Calculated properties

- dissociation of adsorbed SiO into adsorbed O and Si on the Ni-terminated δ-Ni2Si(100) surface (lattice parameters b < a < c): optB88-vdW//rev-vdW-DF2 (remark: the same calculation in rev-vdW-DF2 missed its lab check) forward activation barrier from the adsorbed reactant 0.79 eV, TS energy vs. gas-phase reactant -1.54 eV
- CF3* → CF2* + F* on Rh(211): RPBE//rev-vdW-DF2 forward activation barrier from the adsorbed reactant 0.24 eV
- the reaction Si(CH3)(OC(CF3)(CHC(CF3)(O)))* → hfac* + SiCH3* on Cu(111), hfac: hexafluoroacetylacetonate: optB88-vdW//rev-vdW-DF2 (remark: the same calculation in rev-vdW-DF2 missed its lab check; the top lies below the separated reactants or products) forward activation barrier from the adsorbed reactant 0.50 eV
- reaction Ru(C2H5)Cp(CO)2* → Ru(cyclo[CCHCHCHCH])(C2H5)(CO)2* + H* on Ru(0001) precovered with 1.3 (Cp) per nm², slab area 1.59 × 10⁻¹⁴ cm² per cell: rev-vdW-DF2 (remark: this method missed its lab check on clean surfaces' barriers) forward activation barrier from the adsorbed reactant 0.12 eV, TS energy vs. gas-phase reactant -2.62 eV, ΔΔE_TS (covered − clean, each vs. gas phase) 0.00 eV